Compound  Symmetry  Case  Method  Result
Al4Sb3As  P-43m  (210) surface, ending in Al over 2 Sb and, on the other side, ending in Al over SbAs  r2SCAN+rVV10  mean surface energy γ 1.01 J m⁻²; offset of the empty surface band minimum below the bulk CBM 0.29 eV; tensile surface stress averaged over both faces and all in-plane directions 2.0 N/m
Pd3Bi  Pmma  (001) surface, terminated by half a plane of Pd, with Pd2Bi2 beneath and, on the other side, terminated by half a plane of Pd, with PdBi beneath  r²SCAN  mean surface energy γ 1.02 J m⁻²; tensile surface stress averaged over both faces and all in-plane directions 1.7 N/m